{"formula": "(111) rs-SrO/rs-BaO SL", "case": "alternating 3 and 1 cation planes, zero stress", "xc": "HSE06 on r2SCAN+rVV10 geometries", "remark": "not checked against measurements", "energy relative to 0.75 rock-salt SrO + 0.25 rock-salt BaO [meV per formula unit]": 34.8}